Simulation summary

a-SiO2 functionalized with OH at 4.1 groups/nm², adsorbed product of the step O-H* + (O)2AlCl* → (O)3Al* + HCl (earlier: AlCl3 monomer binds at O-H and loses Cl as HCl, then the grafted group loses Cl as HCl to another O-H), adsorbate coverage of 0.69 per nm² by r2SCAN on r2SCAN+rVV10 geometries (remark: one small patch, and a learned potential made the glass; the surface is metastable, as it has a lower form; the product may have lower forms) → vacuum level with the adsorbate relative to that of the adsorbate-free surface 0.38 eV